Simulation summary

| Compound | Symmetry | System | Method | Remark | E_surf [J m-2] |
|---|---|---|---|---|---|
| Pd3Pt2Fe4 | C2/m | (100) surface, 16.0 Å film | HSE12s | doubtful: it includes the strain energy of another functional's geometry | 1.61 |
| Co2RhLa6 | P-31m | (11-20) surface, 13.9 Å film | PET-OMat-S (machine-learned potential) | - | 0.67 |
| Sc4SbTe3 | I4/mmm | (100) surface, 5.8 Å film | PBEsol | - | 0.38 |
| NiPt3Co3 | R3m | (11-20) surface, 6.6 Å film | PBEsol | - | 2.37 |
| SrO3 | Aea2 | (100) surface, 11.7 Å film | HSE12 | doubtful: it includes the strain energy of another functional's geometry | 0.49 |
| AlMg2NaS4 | I-42m | (100) surface, 6.0 Å film | PET-MAD-S 1.6 (machine-learned potential) | - | 0.79 |
| SnFe3Hf2 | P6_3/mmc | (10-10) surface, 4.4 Å film | r²SCAN | doubtful: it includes the strain energy of another functional's geometry | 2.39 |
| AgAuZrHf | P4mm | (110) surface, 9.8 Å film | r²SCAN | - | 1.64 |